At the vdW-DF-cx level, Ti2IrCo2Al (Amm2, no. 38) (biaxial ε_∥ = +0.75%, (100) plane) shows a computed VBM–CBM gap of 0.00 eV.
At the PBE level, ordered Sn0.125Si0.375Ge0.5 (Amm2, no. 38) (under biaxial strain of -3% in the (001) plane, other dimensions fixed) shows a lowest zone-center optical phonon frequency (negative if imaginary) of 37.02 cm⁻¹.